First-principles data

r2SCAN+rVV10 predicts that tetragonal NbPd₃ (001) on top of tetragonal SnF₄ (001) has a shortest distance across of 2.02 Å and an interface dipole of -2.22 eV. r2SCAN gives calcium hafnate (R3c) a shear modulus of 86 GPa and a Young's modulus of 221 GPa. r2SCAN+rVV10 predicts that body-centered tetragonal In (001) on top of cubic SiGe (110) has a shortest distance across of 2.63 Å and an interface dipole of -0.957 eV. r2SCAN predicts that D022 ZrAl3 (I4/mmm) has an energy given off on taking up solid Al of 0.00 eV per Al atom and a mass that the first step takes up as Al of 0.0 %. r2SCAN+rVV10 with HSE06 band edges gives monoclinic Ni₃Sn₄ (001) on rock-salt MgO (100), fit 2 (remark: this method failed a lab check: a barrier's change between two metals on one substrate) an electron barrier of 3.70 eV and a hole barrier of 2.99 eV. HSE06+SOC gives Si₀.₄₆₈₇₅Ge₀.₅₃₁₂₅/Si₀.₇₈₁₂₅Ge₀.₂₁₈₇₅, coherently strained to (001)-oriented Si an electron barrier from the first layer into the second of -0.124 eV, a hole barrier from the first layer into the second of 0.322 eV, a calculated first layer's gap of 0.758 eV and a calculated second layer's gap of 0.956 eV. r2SCAN+rVV10 gives P63mc BeO(10-10) on R-3m Cs2O(0001), fit 2 a work of separation of 0.263 J/m², a shortest distance across of 3.22 Å and an interface dipole of 0.428 eV. r2SCAN gives LiTa6C6F2 (Pmma) a volume of 11.4 Å³/atom. r2SCAN+rVV10 predicts that R-3m CdCl2(0001) on P-3m1 AgScSe2(0001), fit 2 has a work of separation of 0.393 J/m², a shortest distance across of 2.93 Å and an interface dipole of -0.0905 eV. r2SCAN predicts that Y2Hf2Cu2O (I4/mmm) has a bulk modulus of 111 GPa. r2SCAN+rVV10 predicts that Fd-3m LiZn(111) on F-43m ZnS(110) (remark: this method failed a lab check: work of separation) has a work of separation of 0.946 J/m². r2SCAN predicts that KZr2N3 (P-3m1) has an energy given off on taking up solid Cu of 0.00 eV per Cu atom and a mass that the first step takes up as Cu of 0.0 %. r2SCAN+rVV10 gives fcc Pt (100) on top of rock-salt LiI (100) (remark: this method failed a lab check: work of separation) a work of separation of 1.12 J/m². r2SCAN+rVV10 with HSE06 band edges predicts that Fd-3m TiW(100) [bcc (100)] on C2/c Lu2SiO5(10-1) (remark: this method failed a lab check: a barrier's change between two metals on one substrate) has an electron barrier of 1.68 eV and a hole barrier of 4.84 eV. r2SCAN+rVV10 with HSE06 band edges predicts that HfS2 on PtTe2 (remark: unreliable, as it has next to no gap; this method failed a lab check: barrier for holes) has a hole barrier from the lower sheet into the upper of 2.07 eV. r2SCAN predicts that LiCuMg₃S₄ (R3m) has a net moment of 0.00 μB/atom.